orthorhombic Sr$_{2}$CaRu$_{3}$O$_{9}$ (Cmmm, no. 65) / DFT (LDA) / mean density of states in a window of roughly ±0.4 eV centred on E$_{F}$: 0.725 states/eV per atom / spin polarisation near the Fermi level: 2.31 % / max. atomic spin moment m$_{s}$: 0.728 μB
tetragonal SbGa$_{2}$AlP$_{4}$ (P$\bar{4}$m2, no. 115) / MACE-MPA-0 (machine-learned potential) (remark: without LO-TO splitting) / highest optical phonon frequency at Γ: 405 cm^-1
2H-aluminum nitride, [0001] axis strained uniaxially by -1.2% / GW (G0W0 from PBE) / theoretical E$_{g}$ (direct): 5.637 eV [lab value: unstrained AlN (P63mc): band gap = 6.02 eV (298 K, direct)]
cubic BaSrRu$_{2}$O$_{6}$ (Fm$\bar{3}$m, no. 225) / DFT-PBEsol / magnetization M: 0.30 μB per atom